[HSE06 ΔSCF on r2SCAN+rVV10 geometries] α-quartz SiO2(10-10) with 7.6 vicinal OH/nm², surface O atom (bonded to Si, and to In of the adsorbate; accepting an H bond from O; 0.3 Å below the adsorbate-free surface's top heavy atom) beside the adsorbed product of the step O-H* + InMe3 → O-InMe2* + CH4, adsorbate coverage of 0.76 per nm² (remark: its lab check passed, but had no case like this; the product may have lower forms): EB(O 1s) (adsorbate-free surface E_vac = 0, calibrated to one experimental line) = 536.42 eV, XPS chemical shift of O 1s from the substrate component = -1.67 eV
[r2SCAN ΔSCF on r2SCAN+rVV10 geometries] monoclinic HfO2(001) hydroxylated to 7.6 bridged OH groups/nm², surface O atom (bonded to 2 Hf, and to Hf of the adsorbate; 0.2 Å below the adsorbate-free surface's top heavy atom) beside the adsorbed product of the step O-H* + O-Hf(C5H5)(NMe2)2* → (O)2Hf(C5H5)(NMe2)* + HNMe2 (earlier: HfCp(NMe2)3 binds at O-H and loses NMe2 as HNMe2), adsorbate coverage of 0.95 per nm² (remark: its lab check passed, but had no case like this; the product may have lower forms): EB(O 1s) (adsorbate-free surface E_vac = 0, calibrated to one experimental line) = 535.79 eV, XPS chemical shift of O 1s from the substrate component = 0.49 eV, initial-state contribution to the substrate-referenced oxygen 1s binding-energy shift = 0.41 eV, final-state relaxation term in BE(O 1s) − BE(substrate O 1s) = 0.08 eV